Computed values

r2SCAN meta-GGA gives Hf₃TaC₂N₂ [Cmmm, orthorhombic] (in the unit cell of Hf₃ZrC₂N₂) a nearest-neighbor distance averaged over all atoms of 2.287 Å and an average of the 6 shortest interatomic distances from the Ta site of 2.284 Å.

r2SCAN meta-GGA predicts that TaSi₂ [Cmcm, orthorhombic] (in the unit cell of HfSi₂) has a nearest-neighbor distance averaged over all atoms of 2.583 Å and an average of the 10 shortest interatomic distances from the Ta site of 2.781 Å.